Calculated properties

Task: estimate the r2SCAN+D3(BJ) result for ZrCl3Br (Pmn21) (on the lattice of SnCl3Br).
Answer: lowest ω_opt(Γ) (< 0 if imaginary) 35.80 1/cm

Q: What does optB88-vdW give for CaAgSeCl (R-3m) (remark: doubtful: it relaxed to a cell whose proportions differ from the given one's by over 8%; without LO-TO splitting)?
A: The ω_max(Γ) is 250 1/cm.